Formula; Space group; Case; Theory; Remark; Result
Ta; P42/mnm; Li hopping between interstitial positions; PBEsol on r²SCAN geometries; not checked against measurements; transition-state solution energy of Li, highest saddle, vs. elemental bulk Li 3.78 eV
Hf; P63/mmc; Ag migration by the interstitial mechanism; PBEsol on r²SCAN geometries; not checked against measurements; transition-state solution energy of Ag, highest saddle, vs. elemental bulk Ag 3.56 eV
Ti; P63/mmc; Ru hopping between interstitial positions; r²SCAN; not checked against measurements; transition-state solution energy of Ru, highest saddle, vs. elemental bulk Ru 1.10 eV